Calculated properties

vdW-DF-cx gives orthorhombic Ca2Pd2Sn (space group Immm, orthorhombic) (remark: doubtful: it includes the strain energy of another functional's geometry) a formation energy from the elements of -0.78 eV/atom.
r2SCAN+D3(BJ) gives orthorhombic ordered Ba0.5Ca0.5SnO3 (space group Imm2, orthorhombic) a formation energy from the elements of -2.50 eV/atom.
r2SCAN predicts that tetragonal HgSnAs2 (space group I-42d, tetragonal) has a formation energy from the elements of -0.05 eV/atom.
HSE06 gives orthorhombic SrInZn2Ga (space group Imm2, orthorhombic) (remark: doubtful: it includes the strain energy of another functional's geometry) a formation energy from the elements of -0.33 eV/atom.
PET-MAD-S 1.6 (machine-learned potential) gives orthorhombic ordered Sc0.5Al0.5N (space group Pmc21, orthorhombic) (remark: doubtful: it relaxed to a cell whose proportions differ from the given one's by over 8%) a formation energy from the elements of -1.75 eV/atom.
RPA@r2SCAN gives monoclinic LaAuSe2 (space group C2/m, monoclinic) a formation energy from the elements of -1.26 eV/atom.
r2SCAN+SOC gives trigonal Hg2PbSSe2 (space group P3m1, trigonal) a formation energy from the elements of -0.28 eV/atom.
optB86b-vdW gives hexagonal YAgSn (space group P-6m2, hexagonal) a formation energy from the elements of -0.60 eV/atom.
TM predicts that tetragonal Pt2CdGa (space group P4/mmm, tetragonal) has a formation energy from the elements of -0.53 eV/atom.
HSE06 gives TiVCr4 (space group F-43m) a formation energy from the elements of 0.67 eV/atom.
LDA predicts that rhombohedral ordered Sr0.5Ca0.5Br (space group R-3m, rhombohedral) has a formation energy from the elements of -1.63 eV/atom.
r2SCAN predicts that CaNiPN (space group P4/nmm) has a formation energy from the elements of -1.10 eV/atom.
SevenNet-l3i5+D3(BJ) (machine-learned potential) predicts that orthorhombic CdBe3S3Se (space group Pmm2, orthorhombic) has a formation energy from the elements of -0.90 eV/atom.
r2SCAN gives Ag2InGaS4 (space group I-42m) a formation energy from the elements of -0.61 eV/atom.
HSE06 gives orthorhombic La2LiCuZn4 (space group Amm2, orthorhombic) a formation energy from the elements of -0.27 eV/atom.
TM gives tetragonal BeOsGe (space group I4mm, tetragonal) a formation energy from the elements of -0.27 eV/atom.
r2SCAN predicts that chalcopyrite cadmium silicon diarsenide has a formation energy from the elements of -0.21 eV/atom. When it is measured, the formation enthalpy is -74.5 kJ/mol.
PET-OMat-S (machine-learned potential) gives triclinic ordered Ag2ZnSn0.5Ge0.5S4 (space group P1, triclinic) a formation energy from the elements of -0.40 eV/atom.
r2SCAN predicts that cubic HfTaF6 (space group Fm-3m, cubic) (remark: doubtful: a missing or small moment may come from starting with too little spin, or none) has a formation energy from the elements of -3.00 eV/atom.
MACE-MPA-0 (machine-learned potential) gives monoclinic CdBiS2Br (space group C2/m, monoclinic) a formation energy from the elements of -0.63 eV/atom.
r2SCAN gives rhombohedral RbSbTe2 (space group R3m, rhombohedral) a formation energy from the elements of -0.60 eV/atom.
PBEsol gives tetragonal Ga4NP2As (space group I-42m, tetragonal) a formation energy from the elements of -0.34 eV/atom.
SevenNet-l3i5 (machine-learned potential) gives tetragonal ordered Sn0.8Ge0.2S (space group I4, tetragonal) a formation energy from the elements of -0.37 eV/atom.
HSE06 predicts that Pt2RhZn (space group Pmm2) (remark: doubtful: it includes the strain energy of another functional's geometry) has a formation energy from the elements of -0.28 eV/atom.
MACE-MPA-0 (machine-learned potential) predicts that Mo3W3Pt2 (space group C2) has a formation energy from the elements of 0.03 eV/atom.
HSE06 predicts that monoclinic dibarium stannate (space group P21/m, monoclinic) has a formation energy from the elements of -2.23 eV/atom.
TPSS gives orthorhombic ordered Ba0.5Sr0.5CaGe (space group Pmn21, orthorhombic) (remark: doubtful: it includes the strain energy of another functional's geometry) a formation energy from the elements of -0.66 eV/atom.
r2SCAN+SOC predicts that InGa4As5 (space group R3m) (remark: doubtful: it includes the strain energy of another functional's geometry) has a formation energy from the elements of -0.42 eV/atom.
PBEsol predicts that trigonal ScCu2YO4 (space group P-3m1, trigonal) has a formation energy from the elements of -2.38 eV/atom.
HSE06 gives orthorhombic AgAsS (space group Pnma, orthorhombic) (remark: doubtful: it includes the strain energy of another functional's geometry) a formation energy from the elements of -0.12 eV/atom.
r2SCAN predicts that Ag2HgGeTeS3 (space group Cm) has a formation energy from the elements of -0.25 eV/atom.
HSE06 gives tetragonal Rh2FeSb (space group I4/mmm, tetragonal) a formation energy from the elements of -0.56 eV/atom.